Calculated properties

dried amorphous SiO2, with strained, exposed Si and 1.4 free OH per nm², PH3 adsorbed, 1.45 nm² cell by HSE06-D3(BJ)//r²SCAN+rVV10 (remark: not checked against measurements; one patch of a glass that a learned potential made; the slab has a lower form) → molecular adsorption energy (negative if bound) -0.72 eV
bare (0001) face of ruthenium, tetrakis(tert-butoxo)hafnium adsorbed on a full inhibitor layer of (dimethylamino)trimethylsilane (bound by SiMe3(NMe2) → SiC5H14N* + ½ H2; 1.9 per nm²), less one molecule per cell,, 1.57 nm² cell by optB88-vdW//r²SCAN+rVV10 (remark: not checked against measurements; the inhibitors move aside, over an unknown barrier) → molecular adsorption energy (negative if bound) -1.50 eV
amorphous Si₃N₄ with surface densities of 4.3 NH₂ and 4.3 NH per nm², (tert-butyl)phosphine adsorbed, 1.16 nm² cell by optB88-vdW//r²SCAN+rVV10 (remark: not checked against measurements; one patch of a glass that a learned potential made; the slab has a lower form) → molecular adsorption energy (negative if bound) -0.63 eV
bare (110) face of tungsten, (cyclopentadienyl)tris(dimethylamido)hafnium adsorbed on a full inhibitor layer of butanethiol (bound by BuSH → C4H9* + S* + ½ H2; 2.7 per nm²), 1.48 nm² cell by rev-vdW-DF2//r²SCAN+rVV10 (remark: not checked against measurements) → molecular adsorption energy (negative if bound) -0.81 eV